DFT results

* N6Re3Ta [P63/mcm, no. 193], face: (0 0 1), rich: N: r2SCAN surface energy of the lowest termination of (001) at the N-rich limit 0.70 J/m², work function of the lowest termination of (001) at the N-rich limit 7.36 eV